Computed values

* H adatom on free-standing monolayer TiS$_{3}$: HSE (remark: depends on the cell's size; the same atoms are lower as another defect; not checked against measurements) binding energy of the free neutral atom to the sheet (positive if bound) 1.37 eV
* cubic TiN (Fm$\bar{3}$m, No. 225), [11$\bar{2}$]-oriented open step on the nitrogen-terminated (111) face, unreconstructed, one layer high, from the vicinal (243) surface with terraces 8.9 Å wide, lowest-energy edge termination in PBEsol at midway chemical potentials, whose least coordinated atom is N with 3 neighbours, with 1 fewer N atom per period than the crystal and its terraces would have, for the Ti atom with 4 neighbours within 2.53 Å: GGA-PBEsol displacement Δz from the ideal bulk site along the outward normal of the vicinal surface -0.26 Å, average relative bond-length change Δd/d$_{bulk}$ -7.7 %, occupied d-band center relative to the Fermi level -3.69 eV
* Sr-substituted polar orthorhombic ZrO$_{2}$ with Sr on 6.25% of cation sites and 3.12% of the O sites vacant to compensate it, clamped to the polar phase's (111) plane at 0% biaxial strain, in its own lowest orientation, one quasi-random Zr30Sr2O62 cell: r²SCAN+rVV10 effective number of nearest neighbors of Sr 6.2, mean bond length around Sr 2.455 Å, effective number of nearest neighbors of Zr 6.5, mean bond length around Zr 2.139 Å, effective number of nearest neighbors of O 3.3, mean bond length around O 2.142 Å
* bare (0001)-oriented cobalt surface, O atom (bonded to 3 Co of the surface) of the adsorbed product of the step OMe* → O* + CH3* (earlier: OMe is adsorbed alone), coverage 1.19 per nm²: RPBE ΔSCF on r²SCAN+rVV10 geometries (remark: the product may have lower forms) binding energy of the O 1s photoemission line (zero at the Fermi level, calibrated using one measured line) 529.42 eV
* an O vacancy with added NH near the interface of amorphous La2O3 on amorphous SiO2, 0.5 Å into the amorphous La2O3 from interface 1: HISS (remark: one site in one model; not checked against measurements) BE relative to a free NH radical (positive = bound), charge state +1 initial and final 4.85 eV, BE relative to a free NH radical (positive = bound), charge state 0 initial and final 6.13 eV, E$_{b}$(NH) (free-radical reference, E$_{F}$ at mid-gap of a-La$_{2}$O$_{3}$, positive if bound) 6.13 eV
* a-InGaZnO$_{4}$ terminated by OH at an areal density of 6.9 nm⁻², band of the Si-O stretch of O bonded to Ga and Si (one mode per cell) at the reacting site after the step O-H* + Si(OEt)4 → O-Si(OEt)3* + EtOH, 1.2 nm² cell: GGA-PBEsol (remark: not checked against measurements; one small patch, and a learned potential made the glass; the product may have lower forms; rough, from few k-points) infrared intensity per cell, sum of the two in-plane polarizations 12 km/mol
* gas-phase dissociative ionization e⁻ + BCpMe2 → BMe2⁺ + Cp + 2 e⁻: CCSD(T)//ωB97X-D3(BJ) (remark: not checked against measurements) minimum energy thermochemically required for the reaction at 0 K 9.78 eV
* a-InZnO (In:Zn = 1:3), H atom (of a hydroxyl; nearest O at 0.997 and 1.66 Å; its O has Zn at 2.01 Å (which has 4 O), In at 2.10 Å (5 O), In at 2.54 Å (6 O)) at interstitial H (charge +1; as a hydroxyl; nearest metals Zn at 2.3 Å, Zn at 2.5 Å, In at 2.8 Å, In at 2.8 Å and In at 3.0 Å): LAK on r²SCAN geometries (remark: such values missed their lab check, which had only other elements; a learned potential made the glass; includes a lasting rearrangement of the glass) ²H C_Q 0.202 MHz, EFG asymmetry parameter η 0.05
* cubic SiC (F$\bar{4}$3m, No. 216), F interstitial at the Si-core Lomer dislocation, Burgers vector 1/2⟨110⟩, line along ⟨110⟩, glide plane (001), core structure: 5/7 ring, one defect per 12.3 Å of line: HSE06 on r²SCAN geometries (remark: not checked against measurements; the crystal between the cell's cores is strongly sheared) stable q (core site, E$_{F}$ − E$_{V}$ = E$_{g}$/2) 1 e, lowest-formation-energy charge state in the bulk crystal, E$_{F}$ at midgap 1 e, ε(+1/0) − E$_{VBM}$,bulk at the core 1.84 eV, ε(+1/-1) − E$_{VBM}$ in the bulk 1.15 eV
* hexagonal NbB$_{2}$ (P6/mmm, No. 191), Sc diffusing by the vacancy mechanism, on Nb's site, paired with a vacancy of Nb: RPBE on r²SCAN geometries (remark: the same calculation in r2SCAN missed its lab check) activation energy of diffusion at a fixed vacancy concentration 6.00 eV
* reaction Ru(EtCp)(dmpd)* → Ru(CH3C(CH2)CHC(CH2)CH2)(EtCp)* + H* on Ru(10-15) precovered with 1.2 (EtCp) per nm², 1.69 nm² cell, dmpd: 2,4-dimethylpentadienyl: RPBE//rev-vdW-DF2 barrier height from the adsorbed reactant to the transition state 0.91 eV, E$_{TS}$ − E(gas-phase reactant) 0.21 eV
* tetragonal rutile SnO$_{2}$, N-on-O substitution adjacent to a Zn-on-Sn substitution, charge -2, spin 1/2, about C2v symmetry, nucleus: N with 1 Zn at 2.06 Å and 2 Sn at 2.08 Å, part of the defect and with the most spin: HSE isotropic ¹⁴N hfcc 26.8 MHz, ¹⁴N dipolar HFCC A$_{dip}$ (A∥ = A$_{iso}$ + 2A_dip) 41.2 MHz, e²Qq/h (¹⁴N) 4.28 MHz, EFG asymmetry parameter η 0.40, integrated spin magnetization in the atom's Voronoi volume 0.943 electrons, PAW-sphere s spin population of the atom 0.021 electrons
* amorphous In-Ga-Zn-O (In:Ga:Zn = 1:3:6), O atom (neighbours Ga at 1.86 Å (which has 4 O), Zn at 1.91 Å (4 O), Zn at 2.00 Å (4 O), Zn at 2.14 Å (5 O); 3.31 Å from the defect) at an O vacancy with one H 3.7 Å away (charge -1; as H on metal; the missing O was bonded to 1 Ga and 3 Zn; the metals nearest to the vacant site are Ga at 1.3 Å, Ga at 1.7 Å, Zn at 2.3 Å, Zn at 3.3 Å and Zn at 3.4 Å): r²SCAN (remark: such values missed their lab check; a learned potential made the glass; metals trap two of the electrons, and in HSE06 such forms are almost never as stable as charge +1) ¹⁷O quadrupole coupling constant (C_Q) 2.13 MHz, EFG asymmetry parameter η 0.67
* zinc-blende GaAs, C interstitial, net spin 1 μB at charge +1 and 2 μB at charge 0, in a metastable form at charge +1: r²SCAN (remark: the spin is unsure; such values missed their lab check) energy released on relaxing charge state +1 from the equilibrium geometry of charge state 0 to its own 0.10 eV, Huang–Rhys factor in charge state +1, starting from the geometry of charge state 0 5.1, effective mode energy in charge state +1, one-dimensional +1/0 configuration coordinate 19 meV, energy released on relaxing charge state 0 from the equilibrium geometry of charge state +1 to its own 0.12 eV, Huang–Rhys factor in charge state 0, starting from the geometry of charge state +1 5.6, effective mode energy in charge state 0, one-dimensional +1/0 configuration coordinate 21 meV
* the aqueous cleavage of the Si-C bond of SiF3-CH2F (a cluster model of a low-k film, as made or after a plasma) by acid hydrolysis with H3O⁺, 3 further explicit waters, etchant at 1 mol/L, associative path: r²SCAN-D4/SMD//B3LYP-D4 (remark: this method missed its lab check; probably too high, as the hydronium must stay beside the bond) activation free energy at 25 °C (largest rise from the reactants or any earlier minimum) 147.5 kJ mol⁻¹, log10(k$_{Eyring}$/s⁻¹) per bond at 25 °C with 1 mol/L etchant -13.1
* layer of adsorbed AlCl on the Al/Cu-terminated (101) facet of θ-CuAl$_{2}$, 1.41 nm² cell: rev-vdW-DF2 (remark: not checked against measurements; lies above a mixture of thinner and denser layers in rev-vdW-DF2) mean energy of adsorption per adsorbed species at 2.8 nm⁻² (more negative = stronger binding, zero = unbound) -1.95 eV